Computed values

Task: estimate the r2SCAN0 result for rhombohedral Pb3HgSe4 [R-3m, no. 166].
Answer: theoretical band gap 1.55 eV

Q: What does PBE+D3(BJ) give for monoclinic InGaAs2 [Cm, no. 8] (under biaxial strain of -3% in the (001) plane)?
A: The theoretical band gap is 0.00 eV.
When Ga0.5In0.5As (alloy, F-43m) is measured, the band gap is 0.72 eV (polycrystal, 300 K, direct, n = 5e16 to 2.5e18 cm-3, photoconductivity).

Task: estimate the DFT (PBEsol) result for orthorhombic Mo2PtNi [Pmmm, no. 47].
Answer: theoretical band gap 0.00 eV

Task: estimate the HSE06@PBE result for trigonal CdHgZn2S4 [P3m1, no. 156] (under biaxial strain of -1% in the (10-10) plane).
Answer: theoretical band gap 1.83 eV

Q: What does DFT (PBEsol) give for zinc-blende FeN [F-43m] (+2.4% biaxial strain in the (001) plane, other dimensions held)?
A: The theoretical band gap is 0.00 eV.

Task: estimate the revPBE result for cubic tantalum [Im-3m, no. 229].
Answer: theoretical band gap 0.00 eV
Measurements on it find a band gap of 0 eV (a metal, no gap).

Task: estimate the DFT (PBE) result for tetragonal Hf4Ni3P8 [P-4m2, no. 115] (with the lattice vectors of Ti4Ni3P8).
Answer: theoretical band gap 0.00 eV

Q: What does PBE+U give for orthorhombic HfSnSi2O8 [Pmmm, no. 47]?
A: The theoretical band gap is 2.03 eV.

Q: What does B3LYP give for MgHfO3 [C2/m]?
A: The theoretical band gap is 5.77 eV.

Q: What does HSE06@PBE give for SnSiO4 [C2] (+3% biaxial strain in the (100) plane, other dimensions held)?
A: The theoretical band gap is 3.97 eV.

Q: What does HSE06@PBE give for monoclinic indium disilicate [C2/m, no. 12] (under biaxial strain of +1% in the (001) plane)?
A: The theoretical band gap is 4.61 eV.

Task: estimate the HSE06 hybrid DFT result for Ba2OsInO6 [Fm-3m] (remark: not the ground state).
Answer: theoretical band gap 2.23 eV

Task: estimate the HSE06@PBE result for HfO2 [P42/nmc].
Answer: theoretical band gap 6.40 eV
As measured, HfO2 (phase not stated) has a band gap of 6.0 eV (gate oxide).

Q: What does SCAN give for trigonal In3GaN4 [P3m1, no. 156] (under biaxial strain of -2% in the (0001) plane) (remark: doubtful: so small a gap may close between the k-points)?
A: The theoretical band gap is 0.07 eV.

Q: What does DFT (PBE) give for α-CsPbI3 [Pm-3m] (at 2 GPa)?
A: The theoretical band gap is 1.14 eV.

Q: What does DFT-LDA give for orthorhombic ScGaO3 [Pnma, no. 62]?
A: The theoretical band gap is 3.88 eV.